DFT results

Al$_2$ZnSiAs$_4$ (space group I$\bar{4}$) by an optimally tuned hybrid (PBE-based) -> tuned fraction of short-range exact exchange 28.6 %, Wannier spread Ω of the orbital used for tuning 3.08 Å²
Au$_2$CuO$_4$ (space group I4$_1$/a) by r2SCAN+U -> average sound velocity v$_m$ 1.65 km/s, maximum sound velocity over all directions 5.41 km/s, slowest speed of sound in any crystal direction 1.06 km/s, polycrystalline specific acoustic impedance ρv_L 26.1 MRayl, minimum lattice thermal conductivity at 300 K (Cahill model) 0.57 W/m-K
KPo4Te3 (space group R-3m) by r2SCAN+rVV10 -> mass per unit volume 7.20 g/cm3, signed distance to the hull of all other phases (positive above) 113 meV/atom, E$_{coh}$ per atom 2.43 eV atom⁻¹, electronic DOS g(E$_F$) 0.85 per eV per atom
InF$_3$ (indium(III) fluoride) (space group Pnma) by r2SCAN -> magnetic moment per atom 0.00 μ_B/atom
Re4CN (space group P-6m2), gap: HSE06, wavelength: 365, period: 100, width: 30, height: 150 by an index that was given by hand (remark: with an index that was given by hand) -> wire grid polarizer transmission (365 nm) 58 %, Re(ñ) of the film at 365 nm 4.01, film k at 365 nm 2.47
InLu$_3$O$_6$ (space group Ia$\bar{3}$), (111) slab by r2SCAN -> ionization potential (IP) 5.89 eV
Cu$_3$VTe$_4$ (copper vanadium telluride) (space group P$\bar{4}$3m), temperature: 300 by r2SCAN -> maximum directional lattice thermal conductivity at 300 K from the Boltzmann transport equation with r2SCAN 6.45 W/m-K, average LTC at 300 K excluding isotope scattering, from r2SCAN Boltzmann transport calculations 6.59 W/m-K, four-phonon contribution to the total scattering rate of heat-carrying phonons at 300 K (BTE, r2SCAN) 12.1 %, MFP below which phonons contribute 50% of κ$_{lat}$ at 300 K (r²SCAN, BTE) 101.3 nm, r2SCAN-BTE κ$_l$ ∥ a at 300 K 6.45 W/m-K, b-axis lattice thermal conductivity at 300 K from the Boltzmann transport equation with r2SCAN 6.45 W/m-K
Re$_2$ScB$_4$ (space group Immm) by r2SCAN -> bulk modulus 287 GPa
Pt$_2$Zn$_2$GeO$_8$ (space group C2/m), temperature: 300, mass of: Pt, mass: 73.0 by Boltzmann equation in r2SCAN, with Pt's mass set to 73 -> share of κ$_{lat}$ due to interband phonon tunnelling at 300 K (r2SCAN, Boltzmann equation, mass substitution on one element) 1.36 %, four-phonon scattering fraction for heat-carrying modes at 300 K from the Boltzmann transport equation with r2SCAN and an altered atomic mass for one element 8.1 %, κ-weighted median phonon MFP at 300 K with mass substitution on one element (Boltzmann transport, r2SCAN meta-GGA) 154.0 nm, BTE-calculated LTC along the a axis at 300 K using r2SCAN with one element assigned a different mass 29.96 W/m-K, b-axis lattice thermal conductivity at 300 K (BTE, r2SCAN) with the atomic mass of one element changed 28.16 W/m-K, c-axis lattice thermal conductivity at 300 K from the Boltzmann transport equation in r2SCAN with the atomic mass of one element altered 16.54 W/m-K
Sr2Al3 (space group Fdd2), (331) surface by r2SCAN -> specific surface energy 0.71 J m-2
NaN3 (space group C2/m) by r2SCAN+rVV10 -> magnetic moment per atom 0.00 μ_B/atom
V$_3$Cd$_3$Na$_4$O$_{12}$Cl (space group P$\bar{4}$3n) by r2SCAN -> magnetic moment per atom 0.00 μ_B/atom
SrHgZn4 (space group P-6m2), (11-22) surface by r2SCAN -> specific surface energy 0.83 J m-2
Re$_2$VTa$_2$ (space group Cmcm), (100) slab by r2SCAN -> specific surface energy 3.30 J m-2
Sn$_3$Ir$_2$Co (space group Amm2) by r2SCAN -> V/N 19.0 Å^3/atom
Mn$_2$Ge (space group P$\bar{6}$2m) by r2SCAN -> calculated energy gap 0.00 eV
UPb$_6$O$_{12}$ (space group R3), (11$\bar{2}$0) slab by r2SCAN (remark: perhaps lowered by a distortion) -> specific surface energy 0.43 J m-2
SrLaAlO$_4$ (LSAO) (space group P2$_1$/c) by HSE06 -> ΔE$_f$ -3.24 eV atom⁻¹
Mo$_2$NbAg$_2$Te$_6$ (space group C2/m), gap: HSE06, wavelength: 365, period: 100, width: 30, height: 150 by Meep, on r2SCAN+rVV10 -> wire-grid extinction ratio (ER) at λ = 365 nm 38.5 dB, wire grid polarizer transmission (365 nm) 62 %
Mo$_3$HfO$_8$ (space group P6$_3$mc), compare: mixture by LDA against the same mixture relaxed again -> LDA energy relative to the mixture of competing phases 136 meV/atom
TaAgLi$_2$Te$_4$ (space group P2/m) by r2SCAN -> V/N 25.0 Å^3/atom
Bi$_4$Ba$_3$O$_{12}$ (space group Im$\bar{3}$m) by PBEsol -> mass per unit volume 7.67 g/cm3, signed distance to the hull of all other phases (positive above) 22 meV/atom, electronic DOS g(E$_F$) 0.09 per eV per atom
ZrTiO4 (space group Pc) by DD-r2SCANH with spin-orbit coupling -> smallest vertical gap relative to the band gap E$_g$, both from DD-r2SCANH 0.07 eV
LiSi$_2$C$_2$ (space group R$\bar{3}$m) by r2SCAN -> V/N 10.5 Å^3/atom
Li$_2$Ge$_2$TeSe$_2$ (space group R$\bar{3}$m) by r2SCAN+rVV10 -> ΔE$_f$ -0.60 eV atom⁻¹
ScAl5N5 (space group P3m1) by r2SCAN -> hyperbolic window width ΔE 0.05 eV, C*$_{ab}$ 10, lightness index L* 55, a* (redness/greenness) 3, CIE 1976 colour parameter b* 9, minimum plasma energy over polarizations 0.00 eV
Au$_3$Cs (space group R$\bar{3}$m) by rev-vdW-DF2 -> V/N 30.9 Å^3/atom
Al$_2$LiPS$_2$ (space group Cmc2$_1$) by a fit to the RPA's screening (on r2SCAN's bands) -> range-separation parameter μ 1.21 Å⁻¹
TiSe (space group P-6m2), (10-11) surface by r2SCAN+D4 -> specific surface energy 1.41 J m-2
NbTi$_4$CN$_4$ (space group I4/mmm) by phonons alone in r2SCAN, at 300 K -> electron mean free path λ at 300 K (r2SCAN) 3.2 nm
BeSiN$_2$ (beryllium silicon nitride) (space group P$\bar{4}$m2), temperature: 300, grain: 20 by r2SCAN -> maximum directional lattice thermal conductivity at 300 K from the Boltzmann transport equation with r2SCAN 320.80 W/m-K, average LTC at 300 K excluding isotope scattering, from r2SCAN Boltzmann transport calculations 293.29 W/m-K, four-phonon contribution to the total scattering rate of heat-carrying phonons at 300 K (BTE, r2SCAN) 2.1 %, MFP below which phonons contribute 50% of κ$_{lat}$ at 300 K (r²SCAN, BTE) 157.6 nm, r2SCAN-BTE κ$_l$ ∥ a at 300 K 320.80 W/m-K, b-axis lattice thermal conductivity at 300 K from the Boltzmann transport equation with r2SCAN 320.80 W/m-K
herzenbergite (tin(II) sulfide) by r2SCAN+rVV10 -> magnetic moment per atom 0.00 μ_B/atom